Computed values

Si(100)-(2×1), with one OH and one H on each dimer, and every OH on the same side of the row, band of the Si-O stretch of OH bonded to Si (one mode per cell) at the reacting site after the step O-H* + O-MoO2Cl* → (O)2MoO2* + HCl (earlier: MoO2Cl2 binds at O-H and loses Cl as HCl), 1.2 nm² cell | rev-vdW-DF2 (remark: not checked against measurements; the product may have lower forms) | infrared intensity (per cell, field normal to the surface) 27 km/mol
hydroxylated α-Al2O3(0001) with a bridging OH density of 15.3 nm⁻², band of the symmetric Si-Cl stretch of Cl bonded to Si (mixed with the motion of the slab's own bonds; skeletal bend at Al bonded to six O; one mode per cell) at the reacting site after the step O-H* + Si(nPr)Cl3 → O-Si(nPr)Cl2* + HCl, 1.4 nm² surface cell | PBEsol (remark: not checked against measurements; the product may have lower forms; less sure, as it couples to atoms that were held; rough, from few k-points) | infrared intensity (per cell, summed over both in-plane directions) 63 km/mol
low-cristobalite SiO2(101) (single-silanol coverage: 4.9 nm⁻²), band of the bend of OH bonded to Ge (the lower in wavenumber of 2 such; one mode per cell) at the reacting site after the step Ge-O-H* + HfCl4 → Ge-O-HfCl3* + HCl (earlier: GeCl4 binds at O-H and loses Cl as HCl, then H2O replaces the grafted group's Cl with OH, releasing HCl (three times)), 1.6 nm² surface cell | rev-vdW-DF2 (remark: not checked against measurements; the product may have lower forms) | infrared intensity (per cell, field normal to the surface) 1.2 km/mol
amorphous InGaZnO4 with a surface OH density of 6.9 nm⁻², band of the antisymmetric C-H stretch of CH3 bonded to Al (4 modes per cell) at the reacting site before the step O-H* + O-AlMe2* → (O)2AlMe* + CH4 (earlier: AlMe3 monomer binds at O-H and loses Me as CH4), 1.2 nm² surface cell | rev-vdW-DF2 (remark: not checked against measurements; one small patch, and a learned potential made the glass) | infrared intensity (per cell, field normal to the surface) 21 km/mol